First-principles data

[revTPSS] Al2Ti5C3 (R-3m, #166), -3% biaxial strain in the (0001) plane: DOS near EF (about ±0.2 eV) = 0.371 states/eV per atom, E_strained − E_unstrained = 32.12 meV/atom, average in-plane normal stress (+ tensile, − compressive) = -12.88 GPa
[GGA-PBE] WC-type MoN (P-6m2, #187), +1% uniaxial strain along [1-100]: DOS near EF (about ±0.2 eV) = 0.563 states/eV per atom, average Fermi velocity = 6.073 10⁵ m/s, E_strained − E_unstrained = 1.580 meV/atom, σ (uniaxial, tension positive) = 5.080 GPa
[DFT-LDA] WGeSi (Cm, #8), +2% uniaxial strain along [010]: DOS near EF (about ±0.2 eV) = 0.161 states/eV per atom
[DFT-LDA] W4MoC5 (Cm), -1% uniaxial strain along [010]: DOS near EF (about ±0.2 eV) = 0.164 states/eV per atom
[GGA-PBE] AlNaSi (P4/nmm, #129), +1% biaxial strain in the (110) plane, other dimensions held: DOS near EF (about ±0.2 eV) = 0.136 states/eV per atom, E_strained − E_unstrained = 0.825 meV/atom, average in-plane normal stress (+ tensile, − compressive) = 0.842 GPa
[LDA (VWN)] MnRhCd2 (Fm-3m), at 4.5 GPa: DOS near EF (about ±0.2 eV) = 0.599 states/eV per atom, average Fermi velocity = 4.462 10⁵ m/s, spin polarization near the Fermi level = -31.64 %, maximum spin magnetic moment on a single atom = 3.595 Bohr magnetons
[GGA-PBEsol] AlCuRuW (Pmmm, #47): DOS near EF (about ±0.2 eV) = 0.479 states/eV per atom, average Fermi velocity = 5.055 10⁵ m/s
[optB88-vdW] ReMoSe4 (Cm, #8), on the lattice of MoReTe4 (remark: doubtful: it relaxed to a cell whose proportions differ from the given one's by over 8%): DOS near EF (about ±0.2 eV) = 0.435 states/eV per atom
[GGA-PBE] SnSTe, sheet, +1% biaxial strain in its plane: DOS near EF (about ±0.2 eV) = 0.232 states/eV per atom, E_strained − E_unstrained = 1.485 meV/atom, mean in-plane 2D stress (positive = tensile) = 1.212 N/m
[r2SCAN+rVV10] PtIrGeSi (Pm, #6): DOS near EF (about ±0.2 eV) = 0.143 states/eV per atom
[r²SCAN] Au2Ni3Sb2 (Cm): DOS near EF (about ±0.2 eV) = 0.554 states/eV per atom
[GGA-PBEsol] WTiN2 (R-3m, #166), at 8 GPa: DOS near EF (about ±0.2 eV) = 0.502 states/eV per atom
[DFT-LDA] FeCuBaYO5 (P4mm, #99): DOS near EF (about ±0.2 eV) = 0.216 states/eV per atom, spin polarization near the Fermi level = -7.26 %, maximum spin magnetic moment on a single atom = 3.563 Bohr magnetons
[GGA-PBEsol] AuCoGe2 (Pmn2_1, #31), -1.5% uniaxial strain along [100]: DOS near EF (about ±0.2 eV) = 0.430 states/eV per atom
[TPSS] TiHfGe2 (Pmma, #51): DOS near EF (about ±0.2 eV) = 0.469 states/eV per atom
[optB88-vdW] ZrTi2N3 (Immm), -2% uniaxial strain along [010]: DOS near EF (about ±0.2 eV) = 0.419 states/eV per atom, E_strained − E_unstrained = 6.876 meV/atom, σ (uniaxial, tension positive) = -10.54 GPa